With HSE06 on r²SCAN geometries, we obtain for a Zn atom (bonded to 3 O and 1 H; to 4 O without the defect; 1.90 Å from the defect) at an O vacancy holding two H (charge +2; as one H on metal and a hydroxyl; the missing O was bonded to 2 Ga and 1 Zn; nearest metals Ga at 1.7 Å, Zn at 2.0 Å, Ga at 2.9 Å, Zn at 3.0 Å and Ga at 3.3 Å) in amorphous gallium zinc oxide with an atomic Ga:Zn ratio of 1:5 (remark: such values missed their lab check; a learned potential made the glass) a ⁶⁷Zn NMR quadrupolar coupling parameter C_Q of 27.6 MHz.